{"formula": "Al2Ga3P4Sb", "sg": "R3m, No. 160", "xc": "SevenNet-l3i5 (machine-learned potential)", "elastic constant C44 [GPa]": 30.29, "Poisson's ratio (Hill average)": 0.286, "Vickers hardness (empirical estimate) [GPa]": 5.213, "longitudinal speed of sound in a polycrystal [km/s]": 5.518, "transverse speed of sound in a polycrystal [km/s]": 3.022, "elastic Debye temperature [K]": 356.1}
{"formula": "La3CoSn", "sg": "Pm-3m, No. 221", "case": "(111) in-plane biaxial strain of -0.8%", "xc": "r2SCAN+rVV10", "calculated band gap [eV]": 0.00}